Computed values

According to GGA-PBEsol, Ir1 Si2 Ti1 (space group P2_1/m, #11) has an average volume per atom of 14 Å³/atom.

According to GGA-PBE, Ge1 Ni4 Si3 (space group Pm, #6) (+3% (001) biaxial strain) has an average volume per atom of 13 Å³/atom.

According to GFN1-xTB (tight binding), Ge2 Si1 (space group C2/m, #12) (-0.5% (001) biaxial strain) has an average volume per atom of 23 Å³/atom.

At the RPBE+D3 level, In3 Na1 P4 Sr1 (space group P-43m, #215) shows an average volume per atom of 28 Å³/atom.